Calculated properties

(1 0 0) TaVO₅ surface (P4/n, tetragonal), 10.2 Å thick layer / DFT (r2SCAN) (remark: doubtful: it includes the strain energy of another functional's geometry) / surface formation energy: 0.89 J/m^2
Mg₆AgAl (I4/mmm, tetragonal) / EAM (force field) (remark: doubtful: it relaxed to a cell whose proportions differ from the given one's by over 8%) / bulk modulus B: 43 GPa
Ga4Te2SeS, sheet / DFT (r2SCAN) / VBM depth below vacuum: 5.73 eV
SrSi2-type BaSi₂, Ga substitutional on Si, 12.5% Ga-doped / DFT (r2SCAN) (remark: doubtful) / mean dopant–neighbour distance over the 3 closest atoms: 2.518 angstrom